Calculated properties

r2SCAN+rVV10 predicts that the band of the C-C stretch of CH3 bonded to C (mixed with the rock of CH3 bonded to C; the higher in wavenumber of 2 such; one mode per cell) at the reacting site before the step O-Hf(NEtMe)(OH)2* + H2O → O-Hf(OH)3* + HNEtMe (earlier: Hf(NEtMe)4 binds at O-H and loses NEtMe as HNEtMe, then H2O replaces the grafted group's NEtMe with OH, releasing HNEtMe (twice)) on (101)-oriented alpha-cristobalite SiO₂ with 4.9 Q3 Si-OH surface sites per nm² (computational cell 1.6 nm² in area) (remark: not checked against measurements) has an integrated IR absorption intensity per cell, polarised along the surface normal of 0.0 km/mol.